PBEsol gives Ru3Pt in Pmm2 a density of states N(E) averaged over approximately E_F ± 0.2 eV of 1.043 states/eV per atom and an average electron speed at the Fermi level of 4.006 10⁵ m/s.